hafnium zirconium oxide HfZrO₄ in P2₁, Cu substituting for Hf (Cu(Hf)), alloy with an ordered atomic arrangement by HSE06 => nearest-neighbour Cu–O distance, charge state -2 1.98 Å, Δr(Cu) from the lattice site, q = -2 0.27 Å, nearest-neighbour Cu–O distance, charge state -3 1.91 Å, Δr(Cu) from the lattice site, q = -3 0.92 Å
reaction AlCpCl* → Al(Cp)* + Cl* on Al-terminated γ-TiAl(110) by harmonic transition-state theory on optB88-vdW//rev-vdW-DF2 (remark: the same calculation in rev-vdW-DF2 missed its lab check on barriers) => log10 k_fwd (s⁻¹) at 200 °C 10.1, log10 k_fwd (s⁻¹) at 300 °C 10.6, log10 k_fwd (s⁻¹) at 400 °C 10.9, lg(k_rev/s⁻¹) at 300 °C, site-normalised, unit coverages 12.6
anatase TiO2 with 1 Sn for Ti in 8 formula units, (001) film at -2% biaxial strain, space group P-42m, the ideal anatase cell's axes a ≤ b by PBEsol on r2SCAN+rVV10 geometries (remark: not checked against measurements; its symmetry isn't settled) => mean O Born charge Z* parallel to a -3.07 e, bb component of the Born effective charge tensor averaged over O sites -3.07 e, mean Born effective charge Z*_cc of O -2.64 e
the antiphase boundary on (1 1 0) with displacement vector 1/2[1 -1 0] in L12 Al3Lu by r²SCAN => largest Voronoi-vertex distance to the nearest nucleus 2.09 Å
InAs (F-43m) with Ge on 3.7% of the In sites (6.6×10²⁰ cm⁻³), periodic array of neutral dopants, at the undoped r2SCAN+rVV10 lattice, no spin-orbit coupling by r²SCAN (remark: the same calculation in HSE06 missed its lab check) => Moss–Burstein shift from rigid-band filling of the pure host to the same electron concentration 1.449 eV, electron optical mass (pristine host, rigid-band model, same carrier concentration) 0.239 mₑ, unscreened plasma frequency ħω_p (rigid-band model of the undoped host, same electron density) 1.95 eV
clean (110) surface of molybdenum, reaction [C5H7O2]* + Mo(PhEt)2 → [C5H7O2]Mo(PhEt)* + PhEt (Mo(PhEt)2 = bis(ethylbenzene)molybdenum) at a full inhibitor layer of acetylacetone (enol) (bound by Hacac → C5H7O2* + ½ H2; 3.3 per nm²), less one molecule per cell,, 1.54 nm² periodic slab model by optB88-vdW//r2SCAN+rVV10 (remark: not checked against measurements; a spectator ligand has slipped on or left its metal) => reaction energy from the separated reactants to the adsorbed products -0.81 eV
decomposition of Mo(N(CH₃)₂)4* to Mo(N(CH₃)₂)3* and N(CH₃)₂* on the silicon-terminated (110) surface of Mo₃Si by harmonic transition-state theory on RPBE//rev-vdW-DF2 (remark: no saddle was found on the path) => lg(k_rev/s⁻¹) at 300 °C, site-normalised, unit coverages -0.4, common logarithm of the reaction probability per molecule striking the surface from the gas at 300 °C -9.0
perovskite modification of CaTiO₃, (111)-oriented film under -2% biaxial strain, space group P21/c, pseudocubic setting with a ≤ b ≤ c by LDA (remark: not checked against measurements) => unit cell parameter a 3.715 Å, lattice constant b 3.754 Å, c-axis length 3.754 Å, formula unit volume V_fu 52.29 Å³, mean octahedron–anion–octahedron bond angle 152.3 °, maximum angular distortion of the unit cell from 90° 1.9 °